Simulation summary

crystal; space group; method; electron effective mass m* [m₀]
ordered Ge₀.₅Si₀.₅F₃; Fmmm, No. 69; r2SCAN+rVV10; 2.10